## trigonal Ga2Pt2PdLa in #164
r²SCAN results
interband ε2 (3 eV): 8.8
interband ε2 (5 eV): 8.2

## Y6As2TeS3 in C2/m
r²SCAN results
interband ε2 (3 eV): 4.5
interband ε2 (5 eV): 7.0